crystal; symmetry; system; method; atomic volume [Å^3/atom]
orthorhombic Ca₂LaPt₂PdGa₃; Amm2, No. 38; under 6 GPa; PBEsol; 19
tetragonal ZnIn₂GeO₆; P4/mmm, No. 123; -; PBEsol; 11